Computed values

Crystal, Case, Theory, Remark, ω_harm [cm⁻¹]
alpha-cristobalite SiO2 (101) surface carrying 4.9 × 10¹⁴ single silanols/cm², "band of the O-H stretch of weakly hydrogen-bonded OH bonded to Si (one mode per cell) at the reacting site before the step O-Ru(C5H5)* + H2O → O-Ru(OH)* + CpH (earlier: RuCp2 binds at O-H and loses Cp as CpH), simulation cell of 1.6 nm²", DFT-PBEsol, such values missed their lab check in r2SCAN+rVV10, 3491